DFT results

Compound, Space group, System, Method, Energy relative to the unstrained cell [meV/atom], "Uniaxial stress, positive in tension [GPa]"
TaMoRu2Ni2Si6, Cm, +2% uniaxial strain along [001], PET-OMAD-S (machine-learned potential), 1.977, 2.193